Task: estimate the r2SCAN+rVV10 with HSE06 band edges result for I4/mcm Mo2B(101) on C2/c Ta2O5(100) (remark: this method failed a lab check: a barrier's change between two metals on one substrate).
Answer: electron barrier 0.85 eV and hole barrier 3.84 eV

Q: What does r2SCAN+rVV10 with HSE06 band edges give for the Hf (10-10)–h-BN monolayer interface?
A: The electron barrier is 1.865 eV and the hole barrier is 3.756 eV.